Q: What does HSE06 give for the complex formed by a Be atom occupying a Ga lattice site and an Al atom occupying a Ga lattice site in beta-Ga2O3 (charge +1, spin 1, on the Ga site with 4 O at a mean 1.84 Å and the Ga site with 6 O at a mean 2.00 Å, about C1 symmetry, nucleus: Ga with 4 O at 1.81 to 1.93 Å, 3.37 Å from the atom with the most spin)?
A: The net spin on the atom (in its Voronoi cell) is -0.007 electrons, the net s spin on the atom (in its PAW sphere) is -0.004 electrons, the net p spin on the atom (in its PAW sphere) is -0.009 electrons and the net d spin on the atom (in its PAW sphere) is 0.003 electrons.

Q: What does r2SCAN on HSE06 geometries give for the complex formed by a Mg atom occupying a Hf lattice site and a C atom occupying an O lattice site in ordered Hf0.5Zr0.5O2 in Pc, #7 (polar orthorhombic phase, Hf and Zr in alternate (001) planes, charge -1, spin 1/2, on the O site with 2 Hf and 1 Zr at a mean 2.11 Å, about C1 symmetry, nucleus: C with 1 O at 1.40 Å, 1 Hf at 2.21 Å, 2 Zr at 2.31 to 2.54 Å and 1 Mg at 2.33 Å, part of the defect and with the most spin)?
A: The net spin on the atom (in its Voronoi cell) is 0.611 electrons.

Task: estimate the HSE06 result for Ir on Si's site in zinc-blende SiGe in F-43m (an ordered alloy, charge 0, spin 1/2, about C3v symmetry, nucleus: Ge with 4 Si at 2.40 Å, 5.99 Å from the atom with the most spin, mean of 3 alike).
Answer: net spin on the atom (in its Voronoi cell) 0.021 electrons, net s spin on the atom (in its PAW sphere) 0.003 electrons, net p spin on the atom (in its PAW sphere) 0.012 electrons and net d spin on the atom (in its PAW sphere) 0.001 electrons

Task: estimate the DD-PBE0 on HSE06 geometries result for Si on Hf's site next to Si on Hf's site in HfO2 in Pca21 (charge +1, spin 1/2, about C1 symmetry, nucleus: Hf with 7 O at 2.04 to 2.32 Å, 2.32 Å from the atom with the most spin) (remark: a lower, rearranged state exists; the electron may be partly the host's own).
Answer: net spin on the atom (in its Voronoi cell) -0.006 electrons

Task: estimate the DD-PBE0 on HSE06 geometries result for Si on As's site next to a vacancy of As in zinc-blende GaAs in F-43m (charge +1, spin 1/2, about Cs symmetry, nucleus: Ga with 1 Si at 2.35 Å and 2 As at 2.42 Å, 4.32 Å from the atom with the most spin) (remark: this charge is never the stable one).
Answer: net spin on the atom (in its Voronoi cell) 0.081 electrons

Task: estimate the PBEsol on HSE06 geometries result for interstitial Ir in alpha-quartz SiO2 in P3221 (charge +2, spin 1/2, about C1 symmetry, nucleus: Si with 4 O at 1.58 to 1.68 Å, 2.94 Å from the atom with the most spin).
Answer: net spin on the atom (in its Voronoi cell) 0.001 electrons

Q: What does r2SCAN on HSE06 geometries give for the complex formed by a Si-site vacancy and a P atom occupying a Si lattice site in hafnon (HfSiO4) (charge 0, spin 1/2, about C1 symmetry, nucleus: O with 2 Hf at 1.94 to 1.97 Å, 2.5 Å from the atom with the most spin)?
A: The net spin on the atom (in its Voronoi cell) is 0.039 electrons.

Q: What does DD-PBE0 on HSE06 geometries give for the complex formed by a N atom occupying a C lattice site and a B atom occupying a C lattice site in 3C-SiC in F-43m, #216 (3C polytype, charge +1, spin 1/2, about Cs symmetry, nucleus: Si with 3 C at 1.89 Å and 1 B at 1.94 Å, 1.94 Å from the atom with the most spin)?
A: The net spin on the atom (in its Voronoi cell) is 0.002 electrons.

Task: estimate the PBEsol on HSE06 geometries result for an Ag atom occupying a Si lattice site in β-Si3N4 in P6_3/m, #176 (charge -2, spin 1/2, about Cs symmetry, nucleus: Si with 4 N at 1.67 to 1.74 Å, 3.06 Å from the atom with the most spin).
Answer: net spin on the atom (in its Voronoi cell) 0.011 electrons

Q: What does HSE06 give for Mg on Ga's site next to a vacancy of P in zinc-blende GaP in F-43m (charge +1, spin 1/2, about C3v symmetry, nucleus: P with 4 Ga at 2.32 to 2.39 Å, 2.32 Å from the atom with the most spin, mean of 3 alike) (remark: this charge is never the stable one)?
A: The net spin on the atom (in its Voronoi cell) is 0.017 electrons, the net p spin on the atom (in its PAW sphere) is 0.007 electrons and the net d spin on the atom (in its PAW sphere) is 0.001 electrons.

Task: estimate the HSE06 result for a Sc atom occupying an Al lattice site in alpha-Al2O3 (charge +1, spin 1/2, about C1 symmetry, nucleus: Sc with 6 O at 1.98 to 2.12 Å, part of the defect, 4.29 Å from the atom with the most spin).
Answer: net spin on the atom (in its Voronoi cell) 0.001 electrons, net p spin on the atom (in its PAW sphere) 0.001 electrons and net d spin on the atom (in its PAW sphere) 0.001 electrons

Q: What does PBEsol on HSE06 geometries give for Ni on Ti's site in anatase TiO2 in I41/amd (charge -1, spin 1/2, about D2d symmetry, nucleus: Ni with 6 O at 1.85 to 1.99 Å, part of the defect and with the most spin)?
A: The net spin on the atom (in its Voronoi cell) is 0.725 electrons.

Task: estimate the r2SCAN on HSE06 geometries result for W on C's site in C in Fd-3m (charge +1, spin 1/2, about D2d symmetry, nucleus: C with 4 C at 1.50 to 1.56 Å, 2.61 Å from the atom with the most spin, mean of 8 alike).
Answer: net spin on the atom (in its Voronoi cell) 0.020 electrons

Task: estimate the HSE06 result for a Sc atom occupying a Sn lattice site in rutile SnO2 (charge 0, spin 1/2, about Cs symmetry, nucleus: Sn with 6 O at 2.06 to 2.08 Å, 4.8 Å from the atom with the most spin, mean of 2 alike).
Answer: net spin on the atom (in its Voronoi cell) 0.000 electrons

Q: What does HSE06 give for a Ga atom occupying a P lattice site in InP (charge -1, spin 1/2, about C1 symmetry, nucleus: In with 1 Ga at 2.53 Å and 3 P at 2.57 to 2.61 Å, 2.53 Å from the atom with the most spin)?
A: The net spin on the atom (in its Voronoi cell) is 0.025 electrons, the net s spin on the atom (in its PAW sphere) is 0.003 electrons, the net p spin on the atom (in its PAW sphere) is 0.017 electrons and the net d spin on the atom (in its PAW sphere) is 0.007 electrons.

Q: What does r2SCAN on HSE06 geometries give for the complex formed by H at an interstitial site and a Hf atom occupying an Y lattice site in bixbyite Y2O3 (charge -1, spin 1/2, on the Y site with 6 O at a mean 2.28 Å, about C1 symmetry, nucleus: Y with 6 O at 2.25 to 2.38 Å, 3.8 Å from the atom with the most spin)?
A: The net spin on the atom (in its Voronoi cell) is 0.157 electrons.

Task: estimate the r2SCAN on HSE06 geometries result for the complex formed by a substitutional Sn dopant and a substitutional Au dopant in Si (charge +1, spin 1, about C3v symmetry, nucleus: Au with 3 Si at 2.42 Å and 1 Sn at 2.70 Å, part of the defect and with the most spin) (remark: the ground state is unsure).
Answer: net spin on the atom (in its Voronoi cell) 0.292 electrons

Task: estimate the HSE06 result for Ni on Si's site in Si2N2O in Cmc21 (charge -1, spin 3/2, about C1 symmetry, nucleus: Si with 1 O at 1.63 Å and 3 N at 1.69 to 1.73 Å, 3.05 Å from the atom with the most spin).
Answer: net spin on the atom (in its Voronoi cell) 0.010 electrons, net p spin on the atom (in its PAW sphere) 0.001 electrons and net d spin on the atom (in its PAW sphere) 0.005 electrons

Task: estimate the r2SCAN on HSE06 geometries result for a Co atom occupying a La lattice site in A-La2O3 (charge +1, spin 5/2, about C3v symmetry, nucleus: La with 7 O at 2.34 to 2.82 Å, 5.34 Å from the atom with the most spin).
Answer: net spin on the atom (in its Voronoi cell) 0.001 electrons

Task: estimate the PBEsol on HSE06 geometries result for Zr on Al's site next to interstitial H in wurtzite AlN in P63mc (charge +1, spin 1/2, about Cs symmetry, nucleus: Al with 4 N at 1.88 to 1.90 Å, 3.92 Å from the atom with the most spin, mean of 2 alike) (remark: this charge is never the stable one).
Answer: net spin on the atom (in its Voronoi cell) 0.014 electrons

Task: estimate the r2SCAN on HSE06 geometries result for Pt on Ga's site in wurtzite GaN in P63mc (charge -1, spin 1, about C3v symmetry, nucleus: Ga with 4 N at 1.93 to 1.95 Å, 6.38 Å from the atom with the most spin, mean of 6 alike).
Answer: net spin on the atom (in its Voronoi cell) 0.001 electrons

Task: estimate the PBEsol on HSE06 geometries result for the complex formed by a N atom occupying an O lattice site and a Hf atom occupying a Ge lattice site in alpha-quartz GeO2 in P3_121, #152 (charge +1, spin 1, about C1 symmetry, nucleus: Hf with 4 O at 1.90 to 2.27 Å and 1 N at 2.35 Å, part of the defect, 2.35 Å from the atom with the most spin).
Answer: net spin on the atom (in its Voronoi cell) -0.018 electrons